Simulation summary

wurtzite AlN, C_i defect, charge 0, spin 1, about Cs symmetry, nucleus: Al with 4 N at 1.92 to 1.96 Å, 2.49 Å from the atom with the most spin
functional: PBEsol on HSE06 geometries
remark: the ground state is unsure; the isotropic part lacks core polarization
isotropic hyperfine parameter a for ²⁷Al: -0.25 MHz
axial hyperfine coupling constant b of ²⁷Al with A∥ = a + 2b: 1.75 MHz

α-Al2O3 (space group R-3c), F on O's site next to a vacancy of Al, charge -1, spin 1/2, about C1 symmetry, nucleus: Al with 6 O at 1.82 to 2.01 Å, 1.87 Å from the atom with the most spin
functional: DD-PBE0 on HSE06 geometries
remark: the isotropic part lacks core polarization
isotropic hyperfine parameter a for ²⁷Al: -20.3 MHz
axial hyperfine coupling constant b of ²⁷Al with A∥ = a + 2b: 1.34 MHz

wurtzite OZn (space group P6_3mc), V_Zn-Al_Zn associate, charge 0, spin 1/2, about C1 symmetry, nucleus: Al with 4 O at 1.73 to 1.80 Å, part of the defect, 5.26 Å from the atom with the most spin
functional: r2SCAN on HSE06 geometries
remark: the isotropic part lacks core polarization
isotropic hyperfine parameter a for ²⁷Al: -0.31 MHz
axial hyperfine coupling constant b of ²⁷Al with A∥ = a + 2b: 0.10 MHz